First-principles data

| Crystal | Space group | Case | Method | Remark | Result |
|---|---|---|---|---|---|
| Ru bulk | P63/mmc | etch reaction Ru(s) + 2 HCl(g) + CO(g) → RuCl2(CO)(g) + H2(g) | r2SCAN+rVV10 | another spin state is close in energy | energy of the overall reaction per atom removed 1.20 eV |
| polar o-ZrO₂ with 3.12% of the cations replaced by Mg and 1.56% of the O sites left vacant as compensation | - | (111) film at +3% biaxial strain, one quasi-random Zr31MgO63 cell, single domain, axis 1 the long one and 3 along the polarization as counted from fluorite | r2SCAN meta-GGA | not checked against measurements; the polar phase is strongly distorted | C44 59 GPa; C55 12 GPa; C66 63 GPa |
| wurtzite ZnO with Mg on 33.3% of the cation sites | - | (0001) film at -1% biaxial strain, one quasi-random Zn32Mg16O48 cell | DFT-LDA | the same calculation in r2SCAN+rVV10 missed its lab check | electronic dielectric constant in the basal plane 3.99; electronic dielectric constant along [0001] 4.09 |
| α-quartz SiO2 | P3221 | P on Si's site next to P on Si's site, charge +1, spin 1/2, about C1 symmetry, nucleus: Si with 4 O at 1.60 to 1.64 Å, 3.01 Å from the atom with the most spin | PBEsol on HSE06 geometries | this charge is never the stable one; the isotropic part lacks core polarization | isotropic hyperfine interaction with the ²⁹Si nucleus 1.05 MHz; anisotropic part b of the silicon-29 hyperfine interaction (where A∥ = a + 2b) -0.85 MHz |
| tetragonal (P42/nmc) Hf0.5Zr0.5O2 with Lu on 18.8% of the cation sites and compensating vacancies on 4.69% of the O sites | - | stress-free, one quasi-random Hf13Zr13Lu6O61 cell | DFT-LDA | the same calculation in r2SCAN+rVV10 missed its lab check; nearer to cubic than to tetragonal | average clamped static dielectric constant 30.1; lowest principal clamped static permittivity ε^S 28.0; median principal value of the static relative permittivity tensor, constant strain 28.0; maximum principal value of the clamped static dielectric tensor (constant strain) 34.4 |
| amorphous Ga-Zn-O with Ga:Zn = 5:1 | - | O atom (bonded to 3 Ga and 1 Zn; to 3 Ga without the defect; 2.60 Å from the defect) at an O vacancy holding two H (charge +2; as one H on metal and a hydroxyl; the missing O was bonded to 2 Ga and 2 Zn; nearest metals Ga at 1.8 Å, Zn at 2.2 Å, Ga at 2.3 Å, Zn at 2.5 Å and Ga at 3.2 Å) | HSE06 on r2SCAN geometries | such values missed their lab check; a learned potential made the glass; the sign means little, as η is near 1 | ¹⁷O quadrupole coupling constant (C_Q) 2.37 MHz |
| amorphous InGaZnO4 | - | Zn atom (neighbours O at 1.89, 2.06, 2.07, 2.07 and 2.31 Å; nearest metal In at 2.98 Å; 3.09 Å from the defect) at interstitial H (charge +1; as a hydroxyl; nearest metals Zn at 2.3 Å, In at 2.5 Å, Zn at 2.6 Å, Ga at 2.6 Å and Zn at 2.8 Å) | HSE06 ΔSCF on r2SCAN geometries | not checked against measurements; a learned potential made the glass; without the cell's charged background, about 0.2 eV higher per unit of positive charge | Zn 2p BE shift vs. mean Zn BE of the defect-free film 0.45 eV |
| gaseous Co(CO)3 | - | name: tricarbonylcobalt | ωB97M-V//ωB97X-D3(BJ) | - | Co(3d) character of the attached electron's orbital at the anion's equilibrium geometry 84 %; Co(4s) character of the attached electron's orbital at the anion's equilibrium geometry 8 %; RMS radius of the excess-electron orbital in the relaxed anion 1.1 Å |
| graphite(0001) slab | - | one impact of a neutral 14 eV Ar atom, incident at 60° from the normal, on a line that passes 1.38 Å from C at the top and 1.31 Å from C at the top, slab at 0 K, depths below the host's highest atom, negative above it | r2SCAN molecular dynamics | one trajectory, not a mean | increase in potential energy at t = 177.8 fs 1.13 eV |
| gas-phase dissociative ionization e⁻ + Ti(NMe2)3 → Ti(NMe2)2 + NMe2⁺ + 2 e⁻ | - | - | PBE0-D3(BJ)//ωB97X-D3(BJ) | not checked against measurements; a ground state's spin is unsure; the ion is taken intact, though it has a lower isomer | minimum energy thermochemically required for the reaction at 0 K 12.12 eV |
| N-doped 180° (100) domain wall (N on the O site) in the polar orthorhombic Pca2_1 phase of HfO₂ | - | with the tetragonal pattern reversed and the polar layers in register, charge -1, defect at (0.25, 0.25, 0.25) of the non-polar parent's cell, 4-fold O site, one defect per 51 Å² of wall, wall moving with oxygen crossing the cation plane | LDA on r2SCAN+rVV10 geometries | not checked against measurements | activation energy for motion of an equal area of pristine domain wall 0.124 eV |
| clean Cu(111) | - | ordered monolayer of the phosphonic acid C11H23O3P (R-PO(OH)2 → RPO3H* + ½ H2, R = undec-10-enyl), 5.21 molecules per nm², 2 per cell | optB88-vdW on rev-vdW-DF2 geometries | not checked against measurements; noisy by about 0.05 eV | substrate workfunction (WF) before SAM deposition 5.09 eV |
| a-HfO₂ with a surface OH coverage of 6.7 per nm² | - | reaction O-H* + HfCp(NMe2)3 → O-Hf(C5H5)(NMe2)2* + HNMe2 (HfCp(NMe2)3 = (cyclopentadienyl)tris(dimethylamido)hafnium) at a full inhibitor layer of 1,3-dimethylimidazol-2-ylidene (bound by IMe + H* → C5H9N2*; 0.8 per nm²), 1.19 nm² cell, gas at 10 Pa | transition-state theory on r2SCAN+rVV10 | not checked against measurements; from a constrained structure, not a true saddle; one patch of a glass that a learned potential made; the rate leaves out the wait in a deeper state, so may be far too fast; the top may be a constrained point on the way into the layer; with estimated vibrations | common logarithm of the net per-site reaction rate in s⁻¹ at 150 °C, competition from other reactions ignored 3.7; common logarithm of the net per-site reaction rate in s⁻¹ at 250 °C, competition from other reactions ignored 1.7; common logarithm of the net per-site reaction rate in s⁻¹ at 350 °C, competition from other reactions ignored 0.3 |
| gaseous RhF5 | - | name: rhodium pentafluoride | binary-encounter-Bethe (BEB) theory on Hartree-Fock orbitals with an ωB97M-V threshold | not checked against measurements; its ionization threshold is unsure; Hartree-Fock's electronic state may differ from DFT's | 15 eV total electron ionisation (EI) cross-section 0.0297 Å²; 20 eV total electron ionisation (EI) cross-section 0.457 Å²; 30 eV total electron ionisation (EI) cross-section 2.72 Å²; 50 eV total electron ionisation (EI) cross-section 5.66 Å²; 70 eV total electron ionisation (EI) cross-section 7.06 Å²; 100 eV total electron ionisation (EI) cross-section 7.88 Å² |
| α-W | - | migration of the Si_W–V_W pair, path: the lowest for long-range travel | RPBE | the same calculation in PBEsol missed its lab check | ΔP_min, lowest principal value of the transition-state elastic dipole tensor less the orientational average of the ground-state one (P > 0 for expansion) -5.2 eV; intermediate principal component of the activation elastic dipole, saddle point minus orientation-averaged ground state (positive if it expands the crystal) 3.3 eV; largest eigenvalue of ΔPij = Pij(saddle) − ⟨Pij(ground state)⟩ averaged over orientations (positive for lattice expansion) 3.4 eV |
| bulk LaCl3 | P63/m | etch reaction LaCl3(s) + 2 NH3(g) → LaCl3(NH3)2(g) | r2SCAN+rVV10 | - | energy of the overall reaction per atom removed 1.19 eV |
| Rh(111) slab, initially bare, with H surface coverage of 5.4 atoms per square nanometre | - | 0.75 nm² cell | r2SCAN+rVV10 | its electronic state is in doubt; r2SCAN+rVV10's magnetism here may be an artefact; this method missed its lab check on level shifts | electron work function 5.34 eV; shift in work function (ΔΦ) caused by the surface modification 0.10 eV |
| beta-Ga₂O₃ | - | barium substituting for gallium, on the 4i site with 4 O neighbours at a mean 1.85 Å | HSE06 hybrid DFT | a further charge may be stable; not checked against measurements | most positive stable charge 2 e; lowest stable charge state -1 e |
| polar o-HfO₂ with 12.5% of the cations replaced by Dy and 3.12% of the O sites left vacant as compensation | - | stress-free, one quasi-random Hf28Dy4O62 cell, uniform polarization reversal through the tetragonal structure | DFT (PBEsol) | the same calculation in r2SCAN+rVV10 missed its lab check; real films switch at far lower fields | forward intrinsic coercive field (maximum-slope estimate from the switching path) 9.0 MV/cm; intrinsic coercive field from max. dE/dP along the path, backward switching 2.6 MV/cm |
| the gas-phase dissociative ionization e⁻ + SnOF → SnF + O⁺ + 2 e⁻ | - | - | ωB97M-V//ωB97X-D3(BJ) | not checked against measurements | minimum energy thermochemically required for the reaction at 0 K 17.22 eV |
| interstitially incorporated Li in amorphous TaN | - | relaxed from the largest voids, mean over sites | RPBE on r2SCAN geometries | not checked against measurements; a learned potential made the glass; the glass settled further at some sites | solution energy referenced to bulk Li -0.56 eV |
| Si-I | - | pair made of a tin substitutional and carbon in an interstitial position, charge 0, atom: Sn with 4 Si at 2.55 to 2.67 Å, part of the defect | r2SCAN ΔSCF | such values missed their lab check, which had only other elements; one k-point can split like atoms by about 0.3 eV | Sn 3d core-level shift with respect to Sn_Si in the 0 charge state 0.21 eV; initial-state Sn 3d binding-energy shift with respect to the Sn_Si defect with charge 0 0.25 eV; core-hole screening contribution to the Sn 3d binding-energy shift with respect to substitutional Sn_Si with charge 0 -0.04 eV |
| gaseous GeBrI3 | - | name: bromotriiodogermane | ωB97M-V//ωB97X-D3(BJ) | - | ionisation energy (vertical) 9.65 eV |
| CHCHCHCHC_ad → CHCCHCHC_ad + H_ad on Al-terminated γ-TiAl (110) | - | - | r2SCAN+rVV10//rev-vdW-DF2 | the same calculation in rev-vdW-DF2 missed its lab check; the surface itself rearranges; the slab's lower magnetic state isn't used | activation energy (Ea) relative to the adsorbed reactant state 1.53 eV |